crystal  symmetry  system  theory  lowest optical phonon at the zone centre (negative if imaginary) [cm⁻¹]
Sr2LaTaO6  R-3  on the lattice of Ca2LaTaO6  CAM-B3LYP  17.38